Calculated properties

(benzene)(1,3-cyclohexadiene)ruthenium adsorbed on Si0.5Ge0.5(100)-(2×1), with one H on each dimer atom (associative (non-dissociative) adsorption at 0.82 nm⁻²) was studied in ωB97M-V//r2SCAN+rVV10 (remark: not checked against measurements; one random arrangement of the alloy; at best metastable, as a reacted form is lower in r2SCAN+rVV10), where its adsorption energy (negative if bound) equals -0.73 eV. InMe3 adsorbed on Ir(111), with a quarter layer of O in fcc hollows (2×2) (associative (non-dissociative) adsorption at 0.98 nm⁻²) was studied in vdW-DF2 (remark: not checked against measurements; at best metastable, as a reacted form is lower in r2SCAN+rVV10), where its adsorption energy (negative if bound) equals -0.71 eV.